Compound; Symmetry; System; Functional; Result
SiCl3; R-3; -; r2SCAN+D3(BJ); V/N 28.8 A^3/atom
Cu2ZrP2; P-3m1; +4.5% uniaxial strain along [0001]; MS-PBEl; "electronic density of states near the Fermi level (within about 0.2 eV) 0.160 states/eV per atom; strain energy 15.50 meV per atom; axial stress under uniaxial loading (tensile positive) 7.958 GPa"